Simulation summary

formula  case  theory  remark  result
low-density amorphous InGaZnO4 (5.53 g/cm³)  O atom (bonded to 3 Ga; 2.64 Å from the defect) at interstitial H (charge +1; as a hydroxyl; nearest metals Ga at 2.4 Å, In at 2.7 Å, Ga at 2.8 Å, Zn at 2.9 Å and Ga at 2.9 Å)  r2SCAN  such values missed their lab check; a learned potential made the glass  quadrupole coupling C_Q of ¹⁷O 4.72 MHz; field-gradient asymmetry η 0.19
protonolysis channel of the gas-phase TiBr4 + CH3CH(CH3)OH reaction leading to Ti(CH3CH(CH3)O)Br3 + HBr  -  PW6B95-D3(BJ)//ωB97X-D3(BJ)  the same calculation in ωB97M-V missed its lab check on transition metals' reaction enthalpies  reaction enthalpy at 298 K -23.2 kJ/mol
reaction Al(CH3)* → Al* + CH3* on Al/Sc-terminated Al3Sc(111) precovered with 9.5 C per nm²  slab area 1.16 × 10⁻¹⁴ cm² per cell  harmonic transition-state theory on optB88-vdW//rev-vdW-DF2  the same calculation in rev-vdW-DF2 missed its lab check on clean surfaces' barriers; the surface itself rearranges; the layer rearranges into a higher form than its reference, and a lower one may exist; the layer has a lower arrangement that the search missed; the barrier may be far too high, as the path may not begin at the reactant's lowest pose; may include a further rebuilding of the surface  log10 of the forward rate constant in s⁻¹ (200 °C) 0.1; log10 of the forward rate constant in s⁻¹ (300 °C) 2.4; log10 of the forward rate constant in s⁻¹ (400 °C) 4.0
stepped H-covered Si(001)-(2×1) with SB steps of the nonrebonded type  reaction PH3(g) + H* → PH2* + H2(g) (exchange with a surface group; the two bonds swap partners) at a surface Si atom at a step's edge, slab model with a 4.73 nm² lateral cell  transition-state theory on RPBE//r2SCAN+rVV10  not checked against measurements  log10 of the rate of crossing the barrier in s⁻¹ (from the gas at 1 Torr, per free site, 400 °C) -16.2; log10 of the rate of crossing the barrier in s⁻¹ (from the gas at 1 Torr, per free site, 600 °C) -11.8; log10 of the rate of crossing the barrier in s⁻¹ (from the gas at 1 Torr, per free site, 800 °C) -9.0; log10 of the rate of crossing the barrier in s⁻¹ (from the gas at 1 Torr, per free site, 1000 °C) -7.1